Computed values

optB88-vdW//rev-vdW-DF2 run on O/NiAl(100) adlayer system with atomic O on the Al termination, slab area 1.0 × 10⁻¹⁴ cm² per cell (remark: not checked against measurements; the surface itself rearranges; lies above a mixture of thinner and denser layers in rev-vdW-DF2) finished: mean formation energy per adsorbate (6.0 per nm², against O2(g)) = -4.62 eV
RPBE//rev-vdW-DF2 run on an adlayer of atomic Ru on Al/Ru-terminated RuAl(110), 1.01 nm² cell (remark: not checked against measurements; lies above a mixture of thinner and denser layers in rev-vdW-DF2) finished: mean formation energy per adsorbate (3.9 per nm², against Ru(s)) = 0.95 eV, mean formation energy per adsorbate (9.9 per nm², against Ru(s)) = 0.65 eV, mean formation energy per adsorbate (11.8 per nm², against Ru(s)) = 0.56 eV, mean formation energy per adsorbate (13.8 per nm², against Ru(s)) = 0.49 eV
RPBE//rev-vdW-DF2 run on an adlayer of Cp on Al/Cu-terminated θ-CuAl2(101), 1.88 nm² cell (remark: not checked against measurements) finished: mean formation energy per adsorbate (4.8 per nm², against CH4(g) and H2(g)) = 7.39 eV, mean formation energy per adsorbate (5.3 per nm², against CH4(g) and H2(g)) = 7.64 eV
r²SCAN+rVV10//rev-vdW-DF2 run on Al-terminated Ni₂Al₃(101̄1) with an adlayer of N(CH₃)₂, slab area 1.21 × 10⁻¹⁴ cm² per cell (remark: not checked against measurements) finished: mean formation energy per adsorbate (5.8 per nm², against CH4(g), NH3(g) and H2(g)) = 1.36 eV
rev-vdW-DF2 run on adsorbed zirconium atoms on the Al-terminated D0₂₃-ZrAl₃(110) surface, slab area 1.47 × 10⁻¹⁴ cm² per cell (remark: not checked against measurements) finished: mean formation energy per adsorbate (0.7 per nm², against Zr(s)) = 0.55 eV, mean formation energy per adsorbate (9.5 per nm², against Zr(s)) = 0.12 eV, mean formation energy per adsorbate (10.9 per nm², against Zr(s)) = 0.11 eV, mean formation energy per adsorbate (13.6 per nm², against Zr(s)) = 0.12 eV, mean formation energy per adsorbate (16.3 per nm², against Zr(s)) = 0.19 eV
r²SCAN+rVV10//rev-vdW-DF2 run on adsorbed layer of F atoms on Rh(100), slab area 1.16 × 10⁻¹⁴ cm² per cell (remark: lies above a mixture of thinner and denser layers in rev-vdW-DF2) finished: mean formation energy per adsorbate (16.3 per nm², against F2(g)) = -2.48 eV
rev-vdW-DF2 run on adlayer of CH₃O on Al/Cu-terminated η2-CuAl(001) (axes b < c < a), slab area 1.23 × 10⁻¹⁴ cm² per cell (remark: not checked against measurements; the surface itself rearranges) finished: mean formation energy per adsorbate (4.1 per nm², against CH4(g), H2O(g) and H2(g)) = -0.38 eV, mean formation energy per adsorbate (5.7 per nm², against CH4(g), H2O(g) and H2(g)) = -0.32 eV
RPBE//rev-vdW-DF2 run on an adlayer of NH2 on Si/Ti-terminated Ti5Si3(0001), 1.44 nm² cell (remark: not checked against measurements; the surface itself rearranges) finished: mean formation energy per adsorbate (14.6 per nm², against NH3(g) and H2(g)) = 0.34 eV
rev-vdW-DF2 run on adlayer of TiCp on Si/Ti-terminated C54-TiSi2(131) (axes a < b < c), slab area 1.84 × 10⁻¹⁴ cm² per cell (remark: not checked against measurements) finished: mean formation energy per adsorbate (3.8 per nm², against Ti(s), CH4(g) and H2(g)) = 3.73 eV, mean formation energy per adsorbate (4.3 per nm², against Ti(s), CH4(g) and H2(g)) = 4.03 eV, mean formation energy per adsorbate (5.4 per nm², against Ti(s), CH4(g) and H2(g)) = 4.48 eV
optB88-vdW//rev-vdW-DF2 run on iridium (100) surface with adsorbed OH, slab area 1.19 × 10⁻¹⁴ cm² per cell finished: mean formation energy per adsorbate (0.8 per nm², against H2O(g) and H2(g)) = -0.39 eV, mean formation energy per adsorbate (5.0 per nm², against H2O(g) and H2(g)) = -0.55 eV, mean formation energy per adsorbate (6.7 per nm², against H2O(g) and H2(g)) = -0.57 eV, mean formation energy per adsorbate (11.8 per nm², against H2O(g) and H2(g)) = -0.30 eV, mean formation energy per adsorbate (13.4 per nm², against H2O(g) and H2(g)) = -0.22 eV, mean formation energy per adsorbate (14.3 per nm², against H2O(g) and H2(g)) = -0.10 eV